1. diamond (carbon), substitutional Cd, charge -1, spin 1/2, about C3v symmetry, nucleus: C with 3 C at 1.48 to 1.50 Å and 1 Cd at 1.90 Å, 3.09 Å from the atom with the most spin, mean of 3 alike: r2SCAN on HSE06 geometries (remark: in a test radical the isotropic part was over 25% off the all-electron value) isotropic ¹³C hyperfine coupling constant 5.64 MHz, anisotropic ¹³C HFC A_aniso (A∥ = A_iso + 2A_aniso) 6.95 MHz
2. 4H-SiC (space group P63mc), S on C's site next to a vacancy of Si, 4H polytype, charge 0, spin 1, on the hexagonal site of C and the hexagonal site of Si, about Cs symmetry, nucleus: C with 3 Si at 1.82 Å, 3.33 Å from the atom with the most spin: r2SCAN on HSE06 geometries (remark: in a test radical the isotropic part was over 25% off the all-electron value) isotropic ¹³C hyperfine coupling constant 63.8 MHz, anisotropic ¹³C HFC A_aniso (A∥ = A_iso + 2A_aniso) 20.0 MHz